compound  space group  system  method  distance between the Cd-Se neighbours that the load stretches most (at 0% tensile strain) [Å]  distance between the Cd-Se neighbours that the load stretches most (at 1% tensile strain) [Å]  distance between the Cd-Se neighbours that the load stretches most (at 2.5% tensile strain) [Å]  distance between the Cd-Se neighbours that the load stretches most (at 5% tensile strain) [Å]  distance between the Cd-Se neighbours that the load stretches most (at 7.5% tensile strain) [Å]  distance between the Cd-Se neighbours that the load stretches most (at 10% tensile strain) [Å]
cadmium selenide  P6₃mc  wurtzite structure, in tension along [10-10], other stresses relaxed  DFT-r2SCAN  2.654  2.659  2.669  2.687  2.710  2.737